Computed values

## W4CoCuAl10 (space group P4/mmm)
EAM (force field) results
polycrystalline shear modulus in the Voigt-Reuss-Hill approximation: 28.74 GPa
VRH Young's modulus: 79.97 GPa
elastic constant C11: 143.4 GPa
elastic constant C12: 131.2 GPa
elastic constant C13: 104.7 GPa
elastic constant C33: 142.1 GPa